First-principles data

- Sr2LiAgTe2F2 (space group P-4m2): DFT-r2SCAN energy of mixing from SrLiTeF and SrAgTeF in the P4/nmm structure -4.921 meV/atom
- In2Ga3P5 (space group C2), Va_P^0 (site 1 of 3), 30-atom simulation cell, with respect to the elemental phases: DFT-PBEsol formation energy 2.84 eV
- Sc5CCl8 (space group C2/m), N substituting for Cl (site 2 of 4), 1 in 16: DFT-r2SCAN density of states within about 0.4 eV of the Fermi level 0.361 states/eV per atom
- Li2NiO2, slab model of the (0001) surface, slab thickness of about 10 Å: DFT-PBEsol lattice constant a 3.102 Å, mean distance to the nearest neighbour 1.933 Å, height between the outermost atoms 8.395 Å
- alpha-CuI2O6, F_O (site 3 of 6), on 1 of 24 sublattice sites: HISS (remark: doubtful) calculated widest gap near the Fermi level 0.888 eV
- Sr2Pt2AlGa3Si2 (space group C2): DFT-PBEsol formation energy -0.71 eV per atom
- Mg3Ru3Ga2B (space group P31m), Pb_Mg, on 1 of 9 sublattice sites: optB88-vdW (remark: doubtful: it includes the strain energy of another functional's geometry) substitution energy 1.92 eV
- TaAu5 (space group P-62m): vdW-DF3-opt2 density of states within about 0.2 eV of the Fermi level 0.385 states/eV per atom
- Mn2Fe4GeGa (space group Amm2): DFT-PBEsol density of states within about 0.4 eV of the Fermi level 0.931 states/eV per atom, spin polarisation near the Fermi level 3.17 %, largest spin moment on one atom 1.894 μB, energy of mixing from Mn6GeGa and Fe6GeGa in the Amm2 structure -7.223 meV/atom
- Cu2ZnI4 (space group I-42m), (101) surface, 21.3 Å film: DFT-r2SCAN electron affinity 3.09 eV
- AgGaP2Se5S (space group P1): HSE06+D3 mean distance from Se to its nearest neighbour 2.191 Å
- layered perovskite K2ZnF4, Va_F^0 (2-fold site), 35-atom simulation cell: DFT-PBEsol net spin moment of the cell 1 μB, largest spin moment on one atom 0.111 μB
- Zr2TiSiO8 (space group Pm): MS2 (remark: doubtful: it includes the strain energy of another functional's geometry) energy of mixing from ZrTiO4 and ZrSiO4 in the Pmn21 structure 1.756 meV/atom
- TlCl(001) surface (space group Fm-3m), film 9.5 angstroms in thickness: TASK ionization potential 5.92 eV
- Ru3Pt2Ni(010) surface (space group Cm), film 5.4 angstroms in thickness: DFT-PBEsol (remark: doubtful) mean distance to the nearest neighbour 2.510 Å, distance between the film's outermost nuclei 4.030 Å, shortest distance between two atoms 2.416 Å
- CaAuGa, slab model of the (100) surface, ~8 Å thick, indexed on the ordered crystal's axes, outermost Ca replaced by Y: rev-vdW-DF2 density of states within about 0.2 eV of the Fermi level 0.623 states/eV per atom